Calculated properties

We ran r²SCAN on MoRe2S4 in P-1 and found that its ΔE_f is -0.75 eV/atom.
When Co₂ZrAl in Fm-3m, #225 is calculated with r²SCAN, the ΔE_f is -0.51 eV/atom.
We ran r²SCAN on Li₃PtPb in P-6, #174 and found that its ΔE_f is -0.27 eV/atom.
When Fe₂AlB₂ in P4/mbm, #127 is calculated with GGA-PBE, the ΔE_f is -0.37 eV/atom.
We ran r²SCAN on Zr2FeOs3 in P63/mmc and found that its ΔE_f is -0.38 eV/atom.
When Sr₃Mn₂N₄ in C2, #5 is calculated with r2SCAN+rVV10, the ΔE_f is -0.81 eV/atom.
We ran r2SCAN+rVV10 on Mn₄ThN₄ in I4/m, #87 and found that its ΔE_f is -0.95 eV/atom.
When KVBr₃ in P6₃/mmc, #194 is calculated with r2SCAN+rVV10, the ΔE_f is -1.56 eV/atom.